Calculated properties

r²SCAN+rVV10 predicts that tetragonal Bi2InAu4Sb (I4/mmm) has a permittivity at 633 nm (ε1) of -31 and a permittivity at 633 nm (ε2) of 20.